When Lu5CSe4 (I4/m) is calculated with HSE06, the density of states within about 0.2 eV of the Fermi energy is 0.374 states/eV per atom. When Pb2ScBiSn2O9 (Cmmm) is calculated with MACE-MPA-0 (machine-learned potential), the formation energy per atom is -1.78 eV/atom. When Cu5Ni (P4/mmm) is calculated with LDA, the density of states within about 0.2 eV of the Fermi energy is 0.467 states/eV per atom. When ZrTi2Si2 (P4/mbm) (-3% uniaxial strain along [001], other dimensions held) is calculated with PBEsol, the density of states within about 0.2 eV of the Fermi energy is 0.727 states/eV per atom, the ΔE vs. the undeformed cell is 9.834 meV/atom and the uniaxial stress (tension positive) is -6.841 GPa. When TiFeCoSi (P42/mmc) is calculated with RPA@PBEsol (remark: doubtful: it includes the strain energy of another functional's geometry), the ΔE vs. F-43m order is 96.91 meV/atom. We ran r2SCAN on tetragonal chromium monoboride (I41/amd) (under an applied pressure of 5 GPa) and found that its volume change is -1.468 %. When BaMoO4 (I41/amd) is calculated with r2SCAN-L (remark: doubtful), the direction-averaged hole mass m_h (harmonic mean) is 2.804 mₑ. When FePdSb (P4/nmm) (++−− spin pattern) is calculated with HSE12 (remark: doubtful), the energy referenced to the calculation started from parallel spins is 161.1 meV per Fe atom.